First-principles data

wurtzite Al0.67Sc0.33N(0001) thin-film capacitor with its top and bottom Al(111) electrodes shorted together, 8 cation planes thick, ordered alloy with zigzag chains of the rarer cation, fcc Al strained to fit the film, abrupt single-domain model, with 1/3 N added for each outermost cation at its top interface, polarized toward the top interface, at the interface that the polarization points away from
functional: r2SCAN+rVV10
remark: not checked against measurements; an electrode reconstructed
areal density of contacts from the film's N to the electrode's Al: 10.9 per nm²
shortest length of contacts from the film's N to the electrode's Al: 1.92 Å
mean length of contacts from the film's N to the electrode's Al: 1.95 Å
areal density of contacts from the film's Sc to the electrode's Al: 14.5 per nm²
shortest length of contacts from the film's Sc to the electrode's Al: 2.93 Å
mean length of contacts from the film's Sc to the electrode's Al: 3.24 Å